| Crystal | Symmetry | Case | Theory | Remark | Result | lab value |
|---|---|---|---|---|---|---|
| tetragonal mercury(II) molybdate | I4₁/a | - | rVV10 | - | mean electron mass 0.54 electron masses | - |
| cubic germanium monoselenide | Pm-3m | - | SCAN+rVV10 | - | energy of formation 0.2 eV per atom | GeSe (Pnma): formation enthalpy -50.3 kJ/mol (298.15 K, fluorine combustion calorimetry) |
| orthorhombic SrYMg₄Co₂ | Amm2 | on the lattice of SrYMg4Pt2 | r2SCAN | - | density of states within about 0.2 eV of the Fermi level 0.624 states/eV per atom; spin polarisation near the Fermi level -19.48 %; largest spin moment on one atom 1.841 μB | - |
| C10H8N2Te2 | P21/c | - | rVV10 | - | density 2.522 g/cm³; mean distance to the nearest neighbour 1.277 Å; lattice constant a 6.205 Å; lattice constant b 6.826 Å; lattice constant c 14.21 Å; β of the conventional cell 115.9 ° | - |
| tetragonal Nb₅Mo₃ | P4/mmm | at 15 GPa | r2SCAN | - | volume 16 Å³ per atom | - |
| triclinic Mg₂MnN₃ | P-1 | -3% uniaxial strain along [001] | HSE06 | doubtful: the step to a band edge, which was taken from another method's bands, may not hold here | calculated smallest direct gap 2.080 eV | - |
| V6NO | R-3 | - | RPA@r2SCAN | - | energy of formation -0.8 eV per atom | - |
| orthorhombic CoRhAs₂ | Pmn2₁ | - | PET-OMat-S (machine-learned potential) | - | lowest optical phonon at the zone centre (negative if imaginary) 83.62 cm⁻¹ | - |
| rhombohedral Bi | R-3m | +1.5% shear strain between [1-100] and [11-20] | PBEsol | doubtful: the k-mesh, or the interpolation on it, may be too coarse | density of states within about 0.2 eV of the Fermi level 0.103 states/eV per atom | - |
| TaPtS2Se2 | P2/m | at 4 GPa | OFR2 | - | density of states within about 0.2 eV of the Fermi level 0.548 states/eV per atom | - |
| hexagonal YBiIn₂O₆ | P-6m2 | - | HSE06 | - | calculated band gap 2.2 eV | - |
| tetragonal Ni₈Ga | I4/mmm | - | r2SCAN | - | calculated band gap 0.0 eV | - |
| orthorhombic LaAuO₂ | Pnnm | +1% biaxial strain in the (010) plane | HSE06 | - | longest distance from Au to its first shell of neighbours 2.001 Å; strain normal to the (010) plane -0.692 % | - |
| tetragonal Fe₇Pb | I4/mmm | - | HSE06 | - | calculated band gap 0.0 eV | - |
| rhombohedral CsRb₂Ag₃As₂ | R-3m | -4.5% biaxial strain in the (0001) plane | LAK | - | hole mass (harmonic mean over directions) 0.575 m_e | - |
| Gd2Ni8GaGe | Immm | - | r2SCAN | - | energy of formation -0.4 eV per atom | - |